* reaction Rh(MeCp)(chd)* → Rh(MeCp)* + chd* on Rh(111) precovered with 7.6 O per nm², 1.57 nm² cell, chd: 1,3-cyclohexadiene: harmonic transition-state theory on r²SCAN+rVV10//rev-vdW-DF2 (remark: the same calculation in rev-vdW-DF2 missed its lab check on clean surfaces' barriers; the layer has a lower arrangement that the search missed; the search may have missed a lower arrangement of the layer; any barrier to entering the layer is left out; DFT didn't follow the whole path; the slab's lower magnetic state isn't used; may be too fast, as any rise to the separated fragments isn't counted) log10 of the reactive sticking probability at 300 °C, assuming no blocking by the layer -0.5